InAl3As3P (Pm) | MS2 (remark: doubtful: it includes the strain energy of another functional's geometry) | energy of mixing from InAl3As4 and InAl3P4 in the Pmm2 structure 3.698 meV/atom